First-principles data

reaction CH2SH(g) + e⁻ → HSCH(g) + H⁻(g), parent molecule: sulfanylmethyl radical by PBE0-D3(BJ)//ωB97X-D3(BJ) (remark: not checked against measurements) -> thermodynamic threshold energy at 0 K 3.28 eV
O in place of one Ni atom 4.0 Å below the ferromagnetic Ni(111) surface, O relaxes off the site by rev-vdW-DF2 (remark: this method missed its lab check on pure metals) -> formation energy of substitutional O from gaseous H2O, yielding H2 gas and ferromagnetic bulk Ni 3.00 eV
clean (0001) facet of Ru, reaction [C4H9S]* + AlMe3 → Me* + [C4H9S]AlMe2 (AlMe3 = trimethylaluminium) at a full inhibitor layer of butanethiol (bound by BuSH → C4H9S* + ½ H2; 5.7 per nm²), 1.57 nm² periodic slab, gas held at 10 Pa by transition-state theory on r2SCAN+rVV10 (remark: not checked against measurements; from a constrained structure, not a true saddle; the top may be a constrained point on the way into the layer; with estimated vibrations) -> activation energy of the reaction from the adsorbed state, from the local Arrhenius slope at 250 °C 1.93 eV, log10(ν / s⁻¹) of the reaction out of the adsorbed state at 250 °C 12.1, common logarithm of the forward reaction rate coefficient (per second, from the adsorbed state) at 250 °C -6.5, log10 of the backward rate constant (s⁻¹) at 250 °C 8.5, log10 of the reaction probability per impingement at T = 250 °C -19.2
a-TiO2 with a surface OH coverage of 4.1 per nm², MoO2Cl2 adsorbed on a full inhibitor layer of trimethoxy(propyl)silane (bound by Si(nPr)(OMe)3 + H* → SiC5H13O2* + CH4O; 2.0 per nm²), less one molecule per cell,, in-plane cell area 1.46 nm² by rev-vdW-DF2//r2SCAN+rVV10 (remark: not checked against measurements; one patch of a glass that a learned potential made) -> molecular adsorption energy (negative if bound) -0.96 eV